formula	case	method	remark	result
thermal ALD of CuAl2 on Al/Cu-terminated θ-CuAl2(101) from Cu(hfac)(cod), then Al(N(CH3)2)3, then H2	doses: 10 Pa for 2 s then 100 Pa for 10 s then 100 Pa for 10 s, with 5 s purges, cod: 1,5-cyclooctadiene, hfac: hexafluoroacetylacetonate	a mean-field microkinetic model on optB88-vdW//rev-vdW-DF2 (worse than guessing on published processes)	this model missed its lab check; the precursor already loosens a ligand as it lands; the model has no sink for the precursor's carbon, so any that stays limits growth; saturation is unsure, as dense layers rebuild the surface; no growth of CuAl2, with solid Al2O3 favoured; that may be false, as this functional puts deposition too far uphill; the co-reactant alone keeps depositing its own metal; not yet steady	net growth per cycle (GPC) of Al at 400 °C 0.0066 atoms/nm²; net growth per cycle (GPC) of Cu at 400 °C 0.015 atoms/nm²
thermal ALD of RuAl on Al/Ru-terminated RuAl(110) from [RuCl2(CO)3]2, then Al(C2H5)3	doses: 10 Pa for 2 s then 100 Pa for 10 s, with 5 s purges	a mean-field microkinetic model on RPBE//rev-vdW-DF2 (worse than guessing on published processes)	this model missed its lab check; growth from the precursor alone may be false; the model has no sink for the precursor's carbon, so any that stays limits growth; self-limited growth, with solid C favoured; the amount may depend on the film's assumed reach	net growth per cycle (GPC) of Al at 300 °C 30 atoms/nm²; net growth per cycle (GPC) of Ru at 300 °C 26 atoms/nm²